Calculated properties

According to PBE+D3, monoclinic tungsten(IV) chloride (C2/m) has a spin moment of W of 0.00 μB.
According to r2SCAN0, monoclinic tungsten(IV) oxide (P2$_{1}$/c) has a spin moment of W of 0.29 μB.
At the PBE+D3 level, monoclinic tungsten violet oxide (P2/m) shows a spin moment of W of 0.00 μB.
At the RPBE level, W10O29 (P2/m) shows a spin moment of W of 0.00 μB.